Simulation summary

According to LDA, sodium bismuth disulfide (P4/mmm) (P = 4 GPa) has a mean atomic volume of 20.8 A^3/atom.

At the GGA-PBE level, ScCo₄Si (P-6m2) (with the lattice vectors of YCo₄Si) shows a D(E) averaged from about 0.2 eV below to about 0.2 eV above EF of 1.160 states/eV per atom, a spin polarization P close to the Fermi level of -63.18 % and a maximum local spin moment of 1.576 μB.